| formula | case | method | remark | energy barrier for hopping into an adjacent Mo vacancy [eV] |
|---|---|---|---|---|
| Bi on Mo's site in amorphous Mo2C | mean over sites | PBEsol on r2SCAN geometries | not checked against measurements; a learned potential made the glass; some hops end in hardly any well; only 2 sites gave a value; sites were chosen for an easy hop of the host's atom | 0.60 |